Simulation summary

RuF5* + AlH3* → AlH3F* + RuF4* step on the (100) surface of RuAl with Al termination; harmonic transition-state theory on r²SCAN+rVV10//rev-vdW-DF2 (remark: the same calculation in rev-vdW-DF2 missed its lab check on barriers); log10 k$_{fwd}$ (s⁻¹ per site, unit coverages) at 200 °C 3.6; log10 k$_{fwd}$ (s⁻¹ per site, unit coverages) at 300 °C 5.3; log10 k$_{fwd}$ (s⁻¹ per site, unit coverages) at 400 °C 6.6; 300 °C reverse rate constant per site at unit coverages, log10(k/s⁻¹) -16.0
H transfer from adsorbed SiHBr to the Si/Ti-terminated C54-TiSi$_{2}$(131) surface (unit cell with a < b < c) to give SiBr* and H*; harmonic transition-state theory on rev-vdW-DF2 (remark: this method missed its lab check on barriers; further bonds break past the saddle); log₁₀ of the forward rate constant k$_{f}$ (s⁻¹) at 200 °C 6.2; log₁₀ of the forward rate constant k$_{f}$ (s⁻¹) at 300 °C 7.6; log₁₀ of the forward rate constant k$_{f}$ (s⁻¹) at 400 °C 8.5
dissociation step *Ir(C$_{2}$H$_{4}$)F$_{5}$ → *IrF$_{5}$ + *C$_{2}$H$_{4}$ on the (111) facet of Ir; harmonic transition-state theory on r²SCAN+rVV10//rev-vdW-DF2 (remark: the same calculation in rev-vdW-DF2 missed its lab check on barriers; only an estimate, as no saddle converged); log₁₀ of the forward rate constant k$_{f}$ (s⁻¹) at 200 °C -5.4; log₁₀ of the forward rate constant k$_{f}$ (s⁻¹) at 300 °C -1.7; log₁₀ of the forward rate constant k$_{f}$ (s⁻¹) at 400 °C 0.9; 300 °C reverse rate constant per site at unit coverages, log10(k/s⁻¹) -5.4
reaction HCl* → Cl* + H* on Si-terminated tetragonal MoSi2(112) precovered with 3.2 Cl per nm², cell cross-section 1.24 nm^2; harmonic transition-state theory on RPBE//rev-vdW-DF2; log₁₀ of the forward rate constant k$_{f}$ (s⁻¹) at 200 °C 8.9; log₁₀ of the forward rate constant k$_{f}$ (s⁻¹) at 300 °C 9.6; log₁₀ of the forward rate constant k$_{f}$ (s⁻¹) at 400 °C 10.0; 300 °C reverse rate constant per site at unit coverages, log10(k/s⁻¹) 0.3
the reaction BHOCH(CH2N(CH3)2)(CH3)* → dmap* + BH* on Cu(111), dmap: 1-dimethylamino-2-propoxide; harmonic transition-state theory on r²SCAN+rVV10//rev-vdW-DF2 (remark: the same calculation in rev-vdW-DF2 missed its lab check on barriers); log₁₀ of the forward rate constant k$_{f}$ (s⁻¹) at 200 °C -2.4; log₁₀ of the forward rate constant k$_{f}$ (s⁻¹) at 300 °C 0.3; log₁₀ of the forward rate constant k$_{f}$ (s⁻¹) at 400 °C 2.2; 300 °C reverse rate constant per site at unit coverages, log10(k/s⁻¹) 8.1
bond cleavage in MoO(NH$_{3}$)(OH)* yielding MoO(NH$_{2}$)(OH)* and H* on the Mo/N-terminated (001) facet of β-phase Mo$_{2}$N; harmonic transition-state theory on rev-vdW-DF2 (remark: this method missed its lab check on barriers; the barrier may be too low, as DFT didn't follow the whole path); log₁₀ of the forward rate constant k$_{f}$ (s⁻¹) at 200 °C 2.1; log₁₀ of the forward rate constant k$_{f}$ (s⁻¹) at 300 °C 3.9; log₁₀ of the forward rate constant k$_{f}$ (s⁻¹) at 400 °C 5.1; 300 °C reverse rate constant per site at unit coverages, log10(k/s⁻¹) 0.6
elementary step *Zn(C$_{2}$H$_{5}$)$_{2}$ + *MoO$_{2}$I$_{2}$ → *Zn(C$_{2}$H$_{5}$)$_{2}$I + *MoO$_{2}$I on the Mo(110) surface; harmonic transition-state theory on r²SCAN+rVV10//rev-vdW-DF2 (remark: the same calculation in rev-vdW-DF2 missed its lab check on barriers; only an estimate, as no saddle converged; a reactant or product has no intact minimum); log10 k$_{fwd}$ (s⁻¹ per site, unit coverages) at 200 °C 0.8; log10 k$_{fwd}$ (s⁻¹ per site, unit coverages) at 300 °C 2.7; log10 k$_{fwd}$ (s⁻¹ per site, unit coverages) at 400 °C 4.1
bond-breaking step that turns adsorbed Al(CH$_{3}$)ClI into adsorbed Al(CH$_{3}$)Cl plus iodine adatom on Al/Sc-terminated Al$_{3}$Sc(111); harmonic transition-state theory on r²SCAN+rVV10//rev-vdW-DF2 (remark: the same calculation in rev-vdW-DF2 missed its lab check on barriers); log₁₀ of the forward rate constant k$_{f}$ (s⁻¹) at 200 °C 11.9; log₁₀ of the forward rate constant k$_{f}$ (s⁻¹) at 300 °C 12.1; log₁₀ of the forward rate constant k$_{f}$ (s⁻¹) at 400 °C 12.2; 300 °C reverse rate constant per site at unit coverages, log10(k/s⁻¹) 10.2; base-10 logarithm of the reactive sticking coefficient at 300 °C 0.0
the reaction RhH(PF3)* → RhH* + PF3* on Rh(111); harmonic transition-state theory on RPBE//rev-vdW-DF2 (remark: a ligand is bound by another atom than usual); log₁₀ of the forward rate constant k$_{f}$ (s⁻¹) at 200 °C 11.9; log₁₀ of the forward rate constant k$_{f}$ (s⁻¹) at 300 °C 12.1; log₁₀ of the forward rate constant k$_{f}$ (s⁻¹) at 400 °C 12.3
bond-breaking step that turns adsorbed CH$_{3}$CH into adsorbed CH$_{3}$C plus hydrogen adatom on N/Ti-terminated TiN(100); harmonic transition-state theory on rev-vdW-DF2 (remark: this method missed its lab check on barriers); log₁₀ of the forward rate constant k$_{f}$ (s⁻¹) at 200 °C 3.9; log₁₀ of the forward rate constant k$_{f}$ (s⁻¹) at 300 °C 5.5; log₁₀ of the forward rate constant k$_{f}$ (s⁻¹) at 400 °C 6.7; 300 °C reverse rate constant per site at unit coverages, log10(k/s⁻¹) 10.8
the reaction CH3Cl* → CH3* + Cl* on Al-terminated γ-TiAl(110); harmonic transition-state theory on rev-vdW-DF2 (remark: this method missed its lab check on barriers; the program warned about an electronic state); log₁₀ of the forward rate constant k$_{f}$ (s⁻¹) at 200 °C 4.5; log₁₀ of the forward rate constant k$_{f}$ (s⁻¹) at 300 °C 5.9; log₁₀ of the forward rate constant k$_{f}$ (s⁻¹) at 400 °C 6.8; 300 °C reverse rate constant per site at unit coverages, log10(k/s⁻¹) -5.4; base-10 logarithm of the reactive sticking coefficient at 300 °C -6.0
cyclo[CH$_{2}$CH$_{2}$CH$_{2}$CHCH]* → cyclo[CH$_{2}$CH$_{2}$CHCHCH]* + H* on Ni(111); harmonic transition-state theory on optB88-vdW//rev-vdW-DF2 (remark: the same calculation in rev-vdW-DF2 missed its lab check on barriers); log₁₀ of the forward rate constant k$_{f}$ (s⁻¹) at 200 °C 9.4; log₁₀ of the forward rate constant k$_{f}$ (s⁻¹) at 300 °C 10.0; log₁₀ of the forward rate constant k$_{f}$ (s⁻¹) at 400 °C 10.5; 300 °C reverse rate constant per site at unit coverages, log10(k/s⁻¹) 7.8; base-10 logarithm of the reactive sticking coefficient at 300 °C 0.0
surface reaction AlCl(ads) + H(ads) → Al(ads) + HCl(ads) on Al/Ir-terminated IrAl(110); harmonic transition-state theory on RPBE//rev-vdW-DF2; log10 k$_{fwd}$ (s⁻¹ per site, unit coverages) at 200 °C -13.4; log10 k$_{fwd}$ (s⁻¹ per site, unit coverages) at 300 °C -8.8; log10 k$_{fwd}$ (s⁻¹ per site, unit coverages) at 400 °C -5.6; 300 °C reverse rate constant per site at unit coverages, log10(k/s⁻¹) 12.4
the reaction SiF2* → SiF* + F* on W(110); harmonic transition-state theory on optB88-vdW//rev-vdW-DF2 (remark: the same calculation in rev-vdW-DF2 missed its lab check on barriers); log₁₀ of the forward rate constant k$_{f}$ (s⁻¹) at 200 °C 10.5; log₁₀ of the forward rate constant k$_{f}$ (s⁻¹) at 300 °C 10.9; log₁₀ of the forward rate constant k$_{f}$ (s⁻¹) at 400 °C 11.1; 300 °C reverse rate constant per site at unit coverages, log10(k/s⁻¹) 7.4; base-10 logarithm of the reactive sticking coefficient at 300 °C 0.0
loss of one H atom from adsorbed CH$_{3}$CC to the surface, forming CH$_{2}$CC* and H*, on Si-terminated NbSi$_{2}$(10-12); harmonic transition-state theory on RPBE//rev-vdW-DF2; log₁₀ of the forward rate constant k$_{f}$ (s⁻¹) at 200 °C -0.1; log₁₀ of the forward rate constant k$_{f}$ (s⁻¹) at 300 °C 2.1; log₁₀ of the forward rate constant k$_{f}$ (s⁻¹) at 400 °C 3.7; 300 °C reverse rate constant per site at unit coverages, log10(k/s⁻¹) 6.2
reaction Ru(chd)(CO)3* + O* → Ru(cyclo[CH2CHCHCHCHCH])(CO)3* + OH* on Ru(0001) precovered with 7.5 O per nm², 1.59 nm² cell, chd: 1,3-cyclohexadiene; harmonic transition-state theory on optB88-vdW//rev-vdW-DF2 (remark: the same calculation in rev-vdW-DF2 missed its lab check on clean surfaces' barriers; may be too fast, as any rise to the separated fragments isn't counted); log10 k$_{fwd}$ (s⁻¹ per site, unit coverages) at 200 °C -0.7; log10 k$_{fwd}$ (s⁻¹ per site, unit coverages) at 300 °C 1.9; log10 k$_{fwd}$ (s⁻¹ per site, unit coverages) at 400 °C 3.7
the reaction CH3CH* → CH3* + CH* on Si-terminated IrSi(011) (axes b < a < c); harmonic transition-state theory on optB88-vdW//rev-vdW-DF2 (remark: the same calculation in rev-vdW-DF2 missed its lab check on barriers); log₁₀ of the forward rate constant k$_{f}$ (s⁻¹) at 200 °C -5.6; log₁₀ of the forward rate constant k$_{f}$ (s⁻¹) at 300 °C -2.2; log₁₀ of the forward rate constant k$_{f}$ (s⁻¹) at 400 °C 0.2; 300 °C reverse rate constant per site at unit coverages, log10(k/s⁻¹) -0.6
the reaction CH2CHCC* → CHCHCC* + H* on Si-terminated PtSi(011) (axes b < a < c); harmonic transition-state theory on RPBE//rev-vdW-DF2 (remark: the surface itself rearranges); log₁₀ of the forward rate constant k$_{f}$ (s⁻¹) at 200 °C 5.1; log₁₀ of the forward rate constant k$_{f}$ (s⁻¹) at 300 °C 6.6; log₁₀ of the forward rate constant k$_{f}$ (s⁻¹) at 400 °C 7.7
reaction Ru(cyclo[CCHCHCHCH])(Cp)* → Ru(Cp)* + cyclo[CCHCHCHCH]* on Ru/Si-terminated CsCl-type RuSi(110); harmonic transition-state theory on RPBE//rev-vdW-DF2 (remark: the saddle has no imaginary mode on a rigid slab; the barrier may be too low, as DFT didn't follow the whole path); log₁₀ of the forward rate constant k$_{f}$ (s⁻¹) at 200 °C 2.9; log₁₀ of the forward rate constant k$_{f}$ (s⁻¹) at 300 °C 4.7; log₁₀ of the forward rate constant k$_{f}$ (s⁻¹) at 400 °C 5.9; 300 °C reverse rate constant per site at unit coverages, log10(k/s⁻¹) 6.4
bond-breaking step that turns adsorbed Al(C$_{2}$H$_{5}$)F into adsorbed Al(C$_{2}$H$_{5}$) plus fluorine adatom on Al/Rh-terminated RhAl(110); harmonic transition-state theory on rev-vdW-DF2 (remark: this method missed its lab check on barriers); log₁₀ of the forward rate constant k$_{f}$ (s⁻¹) at 200 °C 4.9; log₁₀ of the forward rate constant k$_{f}$ (s⁻¹) at 300 °C 6.3; log₁₀ of the forward rate constant k$_{f}$ (s⁻¹) at 400 °C 7.3; 300 °C reverse rate constant per site at unit coverages, log10(k/s⁻¹) 11.7
loss of one F atom from adsorbed MoF$_{4}$ to the surface, forming MoF$_{3}$* and F*, on Si-terminated Mo$_{3}$Si(110); harmonic transition-state theory on RPBE//rev-vdW-DF2 (remark: a bond is so stretched that an adsorbate may be little more than its pieces); log₁₀ of the forward rate constant k$_{f}$ (s⁻¹) at 200 °C 10.8; log₁₀ of the forward rate constant k$_{f}$ (s⁻¹) at 300 °C 11.1; log₁₀ of the forward rate constant k$_{f}$ (s⁻¹) at 400 °C 11.3
loss of one I atom from adsorbed TaI$_{3}$ to the surface, forming TaI$_{2}$* and I*, on Al-terminated Al$_{3}$Ta(110); harmonic transition-state theory on r²SCAN+rVV10//rev-vdW-DF2 (remark: the same calculation in rev-vdW-DF2 missed its lab check on barriers); log₁₀ of the forward rate constant k$_{f}$ (s⁻¹) at 200 °C 8.5; log₁₀ of the forward rate constant k$_{f}$ (s⁻¹) at 300 °C 9.2; log₁₀ of the forward rate constant k$_{f}$ (s⁻¹) at 400 °C 9.6; 300 °C reverse rate constant per site at unit coverages, log10(k/s⁻¹) 9.1
reaction CuCl* → Cu* + Cl* on Al-terminated θ-CuAl2(001) precovered with 4.1 CH3 per nm², cell cross-section 1.46 nm^2; harmonic transition-state theory on rev-vdW-DF2 (remark: this method missed its lab check on clean surfaces' barriers; the surface itself rearranges; an adsorbed state may be short-lived; it may split as it lands; no saddle, as the path falls straight to the products); log₁₀ of the forward rate constant k$_{f}$ (s⁻¹) at 200 °C 12.0; log₁₀ of the forward rate constant k$_{f}$ (s⁻¹) at 300 °C 12.1; log₁₀ of the forward rate constant k$_{f}$ (s⁻¹) at 400 °C 12.1
the reaction Si(CH3)3(N(C(CH3)(NCH(CH3)2))(CH(CH3)2))* → iPr-amd* + Si(CH3)3* on Co(0001), iPr-amd: N,N'-diisopropylacetamidinate; harmonic transition-state theory on r²SCAN+rVV10//rev-vdW-DF2 (remark: the same calculation in rev-vdW-DF2 missed its lab check on barriers); log₁₀ of the forward rate constant k$_{f}$ (s⁻¹) at 200 °C -4.4; log₁₀ of the forward rate constant k$_{f}$ (s⁻¹) at 300 °C -1.8; log₁₀ of the forward rate constant k$_{f}$ (s⁻¹) at 400 °C 0.1; 300 °C reverse rate constant per site at unit coverages, log10(k/s⁻¹) -13.5; base-10 logarithm of the reactive sticking coefficient at 300 °C -9.9